Within r²SCAN+rVV10, BaGa2Se4 (Cccm) is found to have a Ga–Se nearest-neighbor distance of 2.40 Å and a Ba–Se nearest-neighbor distance of 3.36 Å.
Within r²SCAN+rVV10, ordered Hg0.75Cd0.25S (Pmn21) is found to have a Cd–S nearest-neighbor distance of 2.53 Å and a Hg–S nearest-neighbor distance of 2.55 Å.
Ba2Cu2ZrSe5 (C2/m) was studied in r²SCAN+rVV10, where its Cu–Se nearest-neighbor distance equals 2.40 Å, its Zr–Se nearest-neighbor distance equals 2.71 Å and its Ba–Se nearest-neighbor distance equals 3.15 Å.
Na2B12H12 (P21/c) was studied in DFT (r2SCAN), where its B–H nearest-neighbor distance equals 1.20 Å and its Na–H nearest-neighbor distance equals 2.26 Å.
SnP2O7 (P-1) was studied in DFT (r2SCAN), where its P–O nearest-neighbor distance equals 1.50 Å and its Sn–O nearest-neighbor distance equals 2.02 Å.
Cu2Mg(PO4)2 (P1) was studied in DFT (r2SCAN), where its P–O nearest-neighbor distance equals 1.51 Å, its Cu–O nearest-neighbor distance equals 1.91 Å and its Mg–O nearest-neighbor distance equals 1.99 Å.
Within r²SCAN+rVV10, LaI3 (Cmcm) is found to have a La–I nearest-neighbor distance of 3.19 Å.
Within r²SCAN+rVV10, CdSnAsP (R3m) is found to have a Sn–P nearest-neighbor distance of 2.45 Å, a Cd–P nearest-neighbor distance of 2.51 Å and a Sn–As nearest-neighbor distance of 2.69 Å.
FeNbMoO6 (P42nm) was studied in r²SCAN+U, where its Mo–O nearest-neighbor distance equals 1.89 Å, its Nb–O nearest-neighbor distance equals 1.94 Å and its Fe–O nearest-neighbor distance equals 2.03 Å.
Within r²SCAN+rVV10, 6R-PbI2 (R-3m) is found to have a Pb–I nearest-neighbor distance of 3.24 Å.
Within DFT (r2SCAN), NaLa(CO3)2 (Pmc21) is found to have a C–O nearest-neighbor distance of 1.28 Å, a Na–O nearest-neighbor distance of 2.33 Å and a La–O nearest-neighbor distance of 2.52 Å.
Within DFT (r2SCAN), Ti2Nb3Ru (P63/mmc) is found to have a Nb–Ru nearest-neighbor distance of 2.61 Å and a Ti–Nb nearest-neighbor distance of 3.00 Å.
wurtzite CuI (P63mc) was studied in r²SCAN+rVV10, where its Cu–I nearest-neighbor distance equals 2.58 Å.
Within DFT (r2SCAN), Ca2LaTaO6 (Pc) is found to have a Ta–O nearest-neighbor distance of 1.98 Å, a Ca–O nearest-neighbor distance of 2.26 Å and a La–O nearest-neighbor distance of 2.36 Å.
Within DFT (r2SCAN), Ca4Nb2O9 (P21/c) is found to have a Nb–O nearest-neighbor distance of 1.90 Å and a Ca–O nearest-neighbor distance of 2.26 Å.
Li2PtF6 (P42/mnm) was studied in DFT (r2SCAN), where its Pt–F nearest-neighbor distance equals 1.94 Å and its Li–F nearest-neighbor distance equals 1.99 Å.
Within DFT (r2SCAN), Y2Ge2O7 (C2/m) is found to have a Ge–O nearest-neighbor distance of 1.74 Å and an Y–O nearest-neighbor distance of 2.24 Å.
Within r²SCAN+rVV10, BaAg2Te2 (Pnma) is found to have an Ag–Te nearest-neighbor distance of 2.79 Å and a Ba–Te nearest-neighbor distance of 3.46 Å.
Within DFT (r2SCAN), RbMgBO3 (P213) is found to have a B–O nearest-neighbor distance of 1.37 Å, a Mg–O nearest-neighbor distance of 2.12 Å and a Rb–O nearest-neighbor distance of 2.85 Å.
CaGa2As2O7 (R32) was studied in DFT (r2SCAN), where its Ga–O nearest-neighbor distance equals 1.77 Å, its As–O nearest-neighbor distance equals 1.79 Å and its Ca–O nearest-neighbor distance equals 2.43 Å.
Within DFT (r2SCAN), Li2Cu2TeO6 (C2/m) is found to have a Te–O nearest-neighbor distance of 1.93 Å, a Cu–O nearest-neighbor distance of 1.95 Å and a Li–O nearest-neighbor distance of 2.04 Å.
zircon-type LuPO4 was studied in DFT (r2SCAN), where its P–O nearest-neighbor distance equals 1.54 Å and its Lu–O nearest-neighbor distance equals 2.26 Å.
Within DFT (r2SCAN), CaCuF5 (C2/c) is found to have a Cu–F nearest-neighbor distance of 1.84 Å and a Ca–F nearest-neighbor distance of 2.20 Å.
Sm2O2S (P-3m1) was studied in DFT (r2SCAN), where its Sm–O nearest-neighbor distance equals 2.33 Å and its Sm–S nearest-neighbor distance equals 2.94 Å.
AlWO4 (P21/c) was studied in r²SCAN+U, where its Al–O nearest-neighbor distance equals 1.91 Å and its W–O nearest-neighbor distance equals 1.93 Å.
Within r²SCAN+rVV10, Dy6FeTe2 (P-62m) is found to have a Dy–Fe nearest-neighbor distance of 2.80 Å and a Dy–Te nearest-neighbor distance of 3.22 Å.
HfI3 (P63/mcm) was studied in r²SCAN+rVV10, where its Hf–I nearest-neighbor distance equals 2.88 Å.
Within DFT (r2SCAN), BaSr4Au2O8 (I4/mmm) is found to have an Au–O nearest-neighbor distance of 2.02 Å, a Sr–O nearest-neighbor distance of 2.54 Å and a Ba–O nearest-neighbor distance of 2.72 Å.
AcSI (R-3m) was studied in r²SCAN+rVV10, where its Ac–S nearest-neighbor distance equals 2.93 Å and its Ac–I nearest-neighbor distance equals 3.47 Å.
GaSnMoO6 (P42nm) was studied in r²SCAN+U, where its Mo–O nearest-neighbor distance equals 1.94 Å, its Ga–O nearest-neighbor distance equals 1.96 Å and its Sn–O nearest-neighbor distance equals 2.03 Å.
LuRu3O9 (P21/m) was studied in DFT (r2SCAN), where its Ru–O nearest-neighbor distance equals 1.82 Å and its Lu–O nearest-neighbor distance equals 2.22 Å.
Within r²SCAN+rVV10, CdZnTeSe (Cc) is found to have a Zn–Se nearest-neighbor distance of 2.46 Å, a Zn–Te nearest-neighbor distance of 2.63 Å and a Cd–Se nearest-neighbor distance of 2.65 Å.